According to rev-vdW-DF2, AlInB6N6P2 [C2] (remark: doubtful) has an orientationally averaged effective hole mass (harmonic average) of 2.261 m₀.
According to HSE, a (110) slab of FeCo3Ge [Cmcm] (7.6 Å thick layer) has a computed band gap of 0.00 eV.
At the GGA-PBEsol level, a (100) slab of IrCo2 [C2/m] (8.9 Å thick layer) shows a surface energy σ of 3.06 J m⁻².
At the HSE level, a neutral C vacancy (VC) (site 1 of 2) in Zr6C3O2 [C2/m] (33 atoms/cell) shows a density of states within about 0.4 eV of the Fermi energy of 0.299 states/eV per atom.